{"compound": "La2Zn6Ge3", "space_group": "P-62m", "system": "holes", "method": "HSE06 + spin-orbit coupling", "Seebeck coefficient S at room temperature and doping concentration 1e+18 cm⁻³ [μV K⁻¹]": -35, "Seebeck coefficient S at room temperature and doping concentration 1e+19 cm⁻³ [μV K⁻¹]": -34, "Seebeck coefficient S at room temperature and doping concentration 1e+20 cm⁻³ [μV K⁻¹]": -31, "Seebeck coefficient S at room temperature and doping concentration 1e+21 cm⁻³ [μV K⁻¹]": 38}